Computed values

r2SCAN gives AuHfN (space group I4/mmm) a cell volume per atom of 16.2 Å³ per atom.